Computed values

- gaseous SiClI3, name: chlorotriiodosilane: ωB97M-V//ωB97X-D3(BJ) positive-ion energy change on relaxing from the neutral's geometry (ion undergoes rearrangement) -0.45 eV, energy change of the anion on relaxation from the neutral geometry -1.03 eV
- amorphous In-Ga-Zn oxide (In:Ga:Zn = 1:3:6), Ga atom (bonded to 4 O; 2.73 Å from the defect) at an O vacancy (charge +2; the missing O was bonded to 2 Ga and 1 Zn; nearest metals Ga at 1.8 Å, Zn at 2.0 Å, Ga at 2.7 Å, Zn at 3.0 Å and Zn at 3.5 Å): HSE06 on r2SCAN geometries (remark: such values missed their lab check; a learned potential made the glass; includes a lasting rearrangement of the glass) ⁷¹Ga NMR quadrupolar coupling parameter C_Q 22.4 MHz
- AlHI2 adsorbed on Cu(111): optB88-vdW//rev-vdW-DF2 (remark: the same calculation in rev-vdW-DF2 missed its lab check on binding energies) adsorption free energy in the harmonic approximation at 200 °C and 10 Pa -0.87 eV, adsorption free energy in the harmonic approximation at 300 °C and 10 Pa -0.61 eV, adsorption free energy in the harmonic approximation at 400 °C and 10 Pa -0.36 eV
- aqueous [TiF2(OH)2(H2O)2] complex, singlet state, distorted octahedral geometry: ωB97M-V/SMD//B3LYP-D4 with no outer waters Wiberg index W_Ti–F 0.66, Ti–hydroxido Wiberg BO 1.03, lowest Wiberg index between titanium and an aqua ligand 0.23, largest Ti–water Wiberg bond order 0.24
- the first transition state in the aqueous oxidation of the Si-Si bond of Si(SiH3)2(OH)-SiH3 (a cluster model of silicon) by H2O2 with HCl, 3 further explicit waters, etchant at 1 mol/L, its parts already together, multistep oxidation; at this point: Si-O forms and H transfer: ωB97M-V/SMD//B3LYP-D4 Wiberg bond index of the Si–Si bond to the leaving group 0.93, IAO charge on the central Si atom 0.64 e, charge of the departing Si atom in the intrinsic atomic orbital basis 0.33 e, Wiberg bond index of the forming Si–O bond 0.27
- Cl_Ti defect at a depth of 2.8 Å in Si/Ti-terminated C54-TiSi2(131), cell edges a₀ < b₀ < c₀, Cl sits off the site in the optimized structure: RPBE on rescaled rev-vdW-DF2 geometries (remark: the same calculation in rev-vdW-DF2 missed its lab check on pure metals; metastable, as a structure with a displaced host atom lies over 1 eV lower) ΔE for host + HCl(g) → host with Cl replacing one Ti + ½ H2(g) + Ti(s) 5.36 eV
- cyclo[CH(SiH3)CHCHCHCH]* ⟶ (Cp)* + SiH3* on TaSi2(10-12) with Si termination: r2SCAN+rVV10//rev-vdW-DF2 (remark: the same calculation in rev-vdW-DF2 missed its lab check; an adsorbed state has a lower form, perhaps behind a barrier) activation barrier relative to the adsorbed reactant 0.31 eV
- a-SiO2 (4.1 OH/nm²), HfCl4 adsorbed on a full inhibitor layer of CF3COOH (bound by CF3COOH + OH* → C2O2F3* + H2O; 3.4 per nm²), less one molecule per cell,, 1.45 nm² supercell: transition-state theory on rev-vdW-DF2//r2SCAN+rVV10 (remark: not checked against measurements; one patch of a glass that a learned potential made; the slab has a lower form; with estimated vibrations) Arrhenius activation energy of molecular desorption at 250 °C 0.62 eV, log10 k_des (k_des in s⁻¹) for desorption of the intact molecule at 150 °C 10.4, log10 k_des (k_des in s⁻¹) for desorption of the intact molecule at 250 °C 11.8, log10 k_des (k_des in s⁻¹) for desorption of the intact molecule at 350 °C 12.8
- gaseous Mo(C6H6)2, name: bis(benzene)molybdenum: r2SCAN-D4//ωB97X-D3(BJ) (remark: not checked against measurements) vertical IE 5.30 eV, adiabatic ionisation potential (AIP) 5.33 eV
- Al(CH3)F2(a) → Al(CH3)F(a) + F(a) on the Al-terminated (110) face of Al3Ta: harmonic transition-state theory on r2SCAN+rVV10//rev-vdW-DF2 (remark: the same calculation in rev-vdW-DF2 missed its lab check on barriers) 200 °C forward rate constant, log10(k/s⁻¹) 4.8, 300 °C forward rate constant, log10(k/s⁻¹) 6.4, 400 °C forward rate constant, log10(k/s⁻¹) 7.3, log10 of the reverse rate constant in s⁻¹ at 300 °C, per site at unit coverages 13.1, log10 γ at 300 °C, γ = reaction probability per gas-surface collision 0.0
- H2O on Ru(0001) bearing a (2×2) quarter layer of O at hcp sites, coverage 0.99 × 10¹⁴ cm⁻², molecular state: vdW-DF2 (remark: not checked against measurements) electronic adsorption energy ΔE_ads, exothermic negative -0.66 eV
- a-Si2N2O surface with 1.7 NH2 nm⁻², 3.4 OH nm⁻² and 3.4 NH nm⁻², reaction O-[C3H9Si]* + MoCl5 → O-MoCl4* + [C3H9Si]Cl at a full inhibitor layer of (dimethylamino)trimethylsilane (bound by SiMe3(NMe2) + H* → SiC3H9* + C2H7N; 2.5 per nm²), 1.18 nm² supercell: HSE06-D3(BJ)//r2SCAN+rVV10 (remark: not checked against measurements; from a constrained structure, not a true saddle; its edge-sharing tetrahedra may be unusually reactive; its electronic state is in doubt; one patch of a glass that a learned potential made; the slab has a lower form) energy barrier with respect to the adsorbed state 1.79 eV